Calculated properties

Q: What does PET-OMat-S (machine-learned potential) give for the (1 0 0) facet of BaTiNiAs2 (No. 119) (10.0 Å thick layer)?
A: The surface energy is 1.02 J/m2.

Q: What does DFT (r2SCAN) give for the (0 1 0) facet of Ti3Se4 (No. 12) (8.7 Å thick layer)?
A: The surface energy is 0.76 J/m2.